Simulation summary

Calculations on Ag9InSnSb (P4mm) with DFT (PBEsol) yield a DOS near E_F (about ±0.4 eV) of 0.315 states/eV per atom.

Calculations on Ti₃NbC₄ (P4̄3m) (uniaxially strained by +2% along [110]) with revPBE yield a DOS near E_F (about ±0.2 eV) of 0.404 states/eV per atom.